First-principles data

With LDA, we obtain for a neutral Sb-on-Pd antisite (Sb_{Pd}) (12-fold site) in hexagonal palladium tin antimonide (Pd6SnSb2) [No. 189] (27 atoms/cell) an electronic density of states near the Fermi level (within about 0.4 eV) of 0.395 states/eV per atom.

With PBEsol, we obtain for a Cr-on-Ta substitution (Cr_{Ta}) (site 1 of 2) in 6R-S2Ta (1 of 8 replaced) an electronic density of states near the Fermi level (within about 0.4 eV) of 0.462 states/eV per atom, a near-EF spin polarization of -3.79 %, a total spin moment ms of the cell of 2.77 μB and a largest local magnetic moment (spin contribution) of 2.857 μB.

Calculations on a Co-on-Pt substitution (Co_{Pt}) in orthorhombic PtZn3 intermetallic [No. 59] (1 of 8 replaced) with PBEsol yield an electronic density of states near the Fermi level (within about 0.4 eV) of 0.312 states/eV per atom.

Calculations on hexagonal lanthanum nickel germanide (LaNiGe) [No. 194] with HSE06 yield an electronic density of states near the Fermi level (within about 0.4 eV) of 0.639 states/eV per atom.

With HSE06, we obtain for cubic BaCaZnIn intermetallic [No. 216] an electronic density of states near the Fermi level (within about 0.4 eV) of 0.624 states/eV per atom.

Calculations on Zn substituting for Pd in PdCu5 [Cmmm] (16.7% Zn) with LDA yield an electronic density of states near the Fermi level (within about 0.4 eV) of 0.306 states/eV per atom.

With r2SCAN, we obtain for rhombohedral tantalum cobalt nickel silicide (TaCoNiSi3) [No. 160] (remark: doubtful: the average over energy may be far from the value at the Fermi level itself, and can even change the other way) an electronic density of states near the Fermi level (within about 0.4 eV) of 0.211 states/eV per atom.

Calculations on a neutral Mo vacancy (V_{Mo}) in orthorhombic molybdenum cobalt germanide (MoCoGe4) [No. 26] (24 atoms/cell) with PBEsol yield an electronic density of states near the Fermi level (within about 0.4 eV) of 0.453 states/eV per atom.